| Crystal | Case | Method | Remark | Result |
|---|---|---|---|---|
| bare Ru(0001) substrate | ordered monolayer of the alcohol C12H26O (R-OH → RO* + ½ H2, R = dodecyl), 5.29 molecules per nm², 1 per cell | optB88-vdW on rev-vdW-DF2 geometries | this kind of calculation missed its lab check; such changes were mostly too negative; noisy by about 0.05 eV | change in work function on coating -2.16 eV |
| otherwise clean GaN(10-10), strained by +3.0% in its plane | reaction H* + H* → H2(g) (recombinative desorption) at two bonded surface atoms (Ga-H and N-H), 1.40 nm² cell | rev-vdW-DF2//r2SCAN+rVV10 | not checked against measurements | reaction energy (to the separated products) 1.69 eV; reaction energy (to the adsorbed products, before desorption) 1.59 eV; desorption energy of the gaseous product 0.09 eV |
| bare Mo(110) | reaction Ru(EtCp)2 → Ru(EtCp)* + EtCp* (Ru(EtCp)2 = bis(ethylcyclopentadienyl)ruthenium) at a full inhibitor layer of butylphosphonic acid (bound by BuPO3H2 → PC4H10O3* + ½ H2; 5.9 per nm²), 1.54 nm² cell, gas at 10 Pa | transition-state theory on optB88-vdW//r2SCAN+rVV10 | not checked against measurements; a structure isn't fully relaxed; a surface atom is drawn up, over an unknown barrier; from a constrained structure, not a true saddle; its electronic state is in doubt; with estimated vibrations | log10 of the rate constant of the reaction from the adsorbed state in s⁻¹ (250 °C) -73.5 |
| Si(111) surface with each topmost Si atom capped by a single OH | etch step (*Si)3Si(OH) + HCl(g) → (*Si)3SiCl + H2O(g) (HCl replacing OH), 1.15 nm² cell | r2SCAN+rVV10 | the saddle covers only a later part of the step | change in the cell's outward dipole (at the transition state, from the surface before the step) -0.10 e Å; Hirshfeld charge of the reacting Si atom (at the transition state) 0.15 e; Hirshfeld charge of the reacting O atom (at the transition state) -0.17 e; Hirshfeld charge of the reacting Cl atom (at the transition state) -0.17 e; Hirshfeld charge of the reacting H atom (at the transition state) 0.16 e |
| SiH2F adsorbed on Ir(211) | - | rev-vdW-DF2 | a pose with a barely broken bond is lower; some starts fell apart, so it may be short-lived | shortest bond from adsorbate Si to surface Ir 2.34 Å; F-Si bond length within the adsorbate 1.69 Å; longest Si-H bond length within the adsorbate 1.50 Å |
| a-InGaZnO$_4$ obtained at a quenching rate of 3 K ps⁻¹ | O atom (neighbours Ga at 1.94 Å (which has 5 O), Ga at 1.99 Å (5 O), In at 2.24 Å (5 O), In at 2.30 Å (6 O); 1.74 Å from the defect) at an O vacancy (charge +2; the missing O was bonded to 3 Ga; nearest metals Ga at 1.7 Å, Ga at 2.1 Å, Ga at 2.7 Å, Ga at 2.7 Å and In at 3.3 Å), 1 eV broadening, energy scale calibrated to ZnO's measured peak | LAK with a full core hole on r2SCAN geometries | not checked against measurements; a learned potential made the glass; includes a lasting rearrangement of the glass | peak cross-section of the O K-edge absorption (1st of 2 peaks) 1.22 Mb; peak cross-section of the O K-edge absorption (2nd of 2 peaks) 0.79 Mb |
| Zn adlayer on the W(110) surface | 1.14 nm² cell | optB88-vdW//rev-vdW-DF2 | not checked against measurements | mean adsorption energy per adsorbate (negative if bound) (0.9 per nm²) -1.45 eV; mean adsorption energy per adsorbate (negative if bound) (14.1 per nm²) -1.78 eV; mean adsorption energy per adsorbate (negative if bound) (17.6 per nm²) -1.55 eV; mean adsorption energy per adsorbate (negative if bound) (18.4 per nm²) -1.52 eV |
| ZrO$_2$ in the tetragonal P42/nmc structure with Al replacing 6.25% of the cations and F replacing 3.12% of the anions | stress-free, one quasi-random Zr30Al2O62F2 cell | DFT-LDA | the same calculation in r2SCAN+rVV10 missed its lab check | mean static permittivity (at fixed strain) 35.7; lowest principal static permittivity (at fixed strain) 21.0; middle principal static permittivity (at fixed strain) 42.5; highest principal static permittivity (at fixed strain) 43.5 |